1. ordered SnS$_{1.5}$Se$_{0.5}$ (Ima2): PBE+D3(BJ) calculated band gap 0.8 eV
2. ordered In$_{0.4}$Al$_{0.6}$Sb (R3m), (11-20) face, 6.8 Å thick film: PBE calculated band gap 0.2 eV
3. high quartz (silica): HSE06@PBE calculated band gap 7.5 eV; vs experiment: SiO2 (hexagonal, P3121): band gap = 8.9 eV (direct)
4. Y$_3$NbO$_7$ (Cmcm): PBEsol calculated band gap 2.9 eV